Computed values

r²SCAN predicts that PbLiCsF6 (No. 149) (remark: without LO-TO splitting) has a top zone-centre optical mode of 507 1/cm.